Simulation summary

In<sub>3</sub>Ir (Cmcm, orthorhombic) / PBEsol / Debye temperature from elastic constants 208.9 K
Cu<sub>4</sub>CaSi<sub>3</sub> (P4/mmm, tetragonal), Bi replacing Si (BiSi) (5-fold site), 1 out of 12 / r2SCAN / a-axis length 4.062 Å / unit-cell edge length c 7.600 Å / average bond length at the dopant site (5 nearest neighbors) 2.738 Å / atomic volume change ΔΩ/Ω<sub>0</sub> 3.553 %
PtFr<sub>2</sub>H<sub>2</sub> (I4/mmm, tetragonal), Rh replacing Pt (RhPt), 1 out of 5 / r2SCAN+rVV10 / M<sub>tot</sub> per cell 1 μ_B / largest single-site spin moment (m<sub>max</sub>) 0.319 μ_B
2H-barium nickelate (P6<sub>3</sub>/mmc, hexagonal), Ti replacing Ni (TiNi), 1 out of 6 / HSE06 / calculated width of the largest electronic gap close to E<sub>F</sub> 3.200 eV / calculated electronic gap between occupied and empty levels 3.200 eV